Computed values

## monoclinic Cu₂CdSiTe₂S₂ in C2
r2SCAN+rVV10 results
crystallographic density Dx: 5.32 g/cm3
energy above the convex hull of competing phases: 54 meV/atom
cohesive energy per atom: 3.57 eV per atom

## triclinic Sr₂Sc₂(B₂O₅)(BO₃)₂ in P-1
r²SCAN results
crystallographic density Dx: 3.65 g/cm3
energy above the convex hull of competing phases: 0 meV/atom
cohesive energy per atom: 6.73 eV per atom

## orthorhombic Ca₂Co₂Rh₃B₄ in Fmmm
r²SCAN results
crystallographic density Dx: 6.44 g/cm3
energy above the convex hull of competing phases: 41 meV/atom
cohesive energy per atom: 5.47 eV per atom
electronic density of states at the Fermi level N(EF): 0.35 per eV per atom

## orthorhombic Li₄MgN₂ in Immm
r²SCAN results
crystallographic density Dx: 1.38 g/cm3
cohesive energy per atom: 2.92 eV per atom

## Nb2Pt3 in Immm
r²SCAN results
crystallographic density Dx: 15.95 g/cm3
energy above the convex hull of competing phases: 21 meV/atom
cohesive energy per atom: 6.71 eV per atom
electronic density of states at the Fermi level N(EF): 0.56 per eV per atom

## trigonal CsAsTeO₆ in P312
r²SCAN results
crystallographic density Dx: 4.75 g/cm3
energy above the convex hull of competing phases: -40 meV/atom
cohesive energy per atom: 3.94 eV per atom

## LiCu4Se4 in R-3m, no spin
r²SCAN results
crystallographic density Dx: 5.61 g/cm3
cohesive energy per atom: 3.35 eV per atom
electronic density of states at the Fermi level N(EF): 0.687 per eV per atom

## tetragonal Ba₂Ca₂Sb₂O in I4/mmm
r2SCAN+rVV10 results
crystallographic density Dx: 4.86 g/cm3
energy above the convex hull of competing phases: -50 meV/atom
cohesive energy per atom: 4.39 eV per atom

## defect chalcopyrite CdGa2Te4 in I-4
r²SCAN results
crystallographic density Dx: 5.51 g/cm3
cohesive energy per atom: 2.73 eV per atom
observed: density = 5.63 g/cm³ (thiogallate type, directly measured density)

## hexagonal YZnGe in P6₃/mmc
r²SCAN results
crystallographic density Dx: 6.24 g/cm3
energy above the convex hull of competing phases: -68 meV/atom
cohesive energy per atom: 3.93 eV per atom
electronic density of states at the Fermi level N(EF): 0.18 per eV per atom

## monoclinic Nb₃WMo in C2/m
r²SCAN results
crystallographic density Dx: 10.92 g/cm3
energy above the convex hull of competing phases: 3 meV/atom
cohesive energy per atom: 6.66 eV per atom
electronic density of states at the Fermi level N(EF): 0.70 per eV per atom

## KInTe2 in I4/mcm
r2SCAN+rVV10 results
crystallographic density Dx: 5.01 g/cm3
energy above the convex hull of competing phases: -93 meV/atom
cohesive energy per atom: 3.03 eV per atom

## wolframite-type InVO4 in P2/c
r²SCAN results
crystallographic density Dx: 5.79 g/cm3
energy above the convex hull of competing phases: 57 meV/atom
cohesive energy per atom: 5.30 eV per atom
observed: InVO4 (phase not stated): density = 4.61 g/cm³ (crystalline phase)

## V4SiSe4S4 in F-43m
r²SCAN results
crystallographic density Dx: 4.39 g/cm3
energy above the convex hull of competing phases: 25 meV/atom
cohesive energy per atom: 4.48 eV per atom

## ZnAlSbTe in R3m
r2SCAN+rVV10 results
crystallographic density Dx: 4.94 g/cm3
energy above the convex hull of competing phases: 9 meV/atom
cohesive energy per atom: 3.04 eV per atom

## monoclinic Na₂ZnO₂ in P2₁/c
r²SCAN results
crystallographic density Dx: 3.69 g/cm3
energy above the convex hull of competing phases: -4 meV/atom
cohesive energy per atom: 3.40 eV per atom

## ScSbTe in P4/nmm
vdW-DF-cx results
crystallographic density Dx: 6.58 g/cm3
energy above the convex hull of competing phases: -4 meV/atom
electronic density of states at the Fermi level N(EF): 0.25 per eV per atom

## tialite (Al₂TiO₅)
r²SCAN results
crystallographic density Dx: 3.72 g/cm3
energy above the convex hull of competing phases: 23 meV/atom
cohesive energy per atom: 6.55 eV per atom
observed: density = 3.68 g/cm³ (theoretical full density)

## monoclinic MgCo₃O₆ in C2/m
r²SCAN results
crystallographic density Dx: 5.10 g/cm3
energy above the convex hull of competing phases: 23 meV/atom
cohesive energy per atom: 4.89 eV per atom
electronic density of states at the Fermi level N(EF): 0.27 per eV per atom

## tetragonal ordered Sr₀.₅Ca₀.₅O₂ in P4/mmm
r²SCAN results
crystallographic density Dx: 4.08 g/cm3
cohesive energy per atom: 4.57 eV per atom

## cubic NiMn₂S₄ in Fd-3m
r²SCAN results
crystallographic density Dx: 4.18 g/cm3
energy above the convex hull of competing phases: 3 meV/atom
cohesive energy per atom: 4.10 eV per atom
electronic density of states at the Fermi level N(EF): 0.36 per eV per atom

## rhombohedral ordered Hg₀.₂Cd₀.₈S in R3m
r²SCAN results
crystallographic density Dx: 5.28 g/cm3
energy above the convex hull of competing phases: 10 meV/atom
cohesive energy per atom: 2.64 eV per atom
observed: Hg0.2Cd0.8S (phase not stated): density = 5.492 g/cm³ (orthorhombic, calculated from X-ray cell)

## half-Heusler TiCoSb in F-43m
r²SCAN results
crystallographic density Dx: 7.57 g/cm3
energy above the convex hull of competing phases: -280 meV/atom
cohesive energy per atom: 4.64 eV per atom

## LiBaPO4 in P63
r²SCAN results
crystallographic density Dx: 4.03 g/cm3
energy above the convex hull of competing phases: 8 meV/atom
cohesive energy per atom: 5.55 eV per atom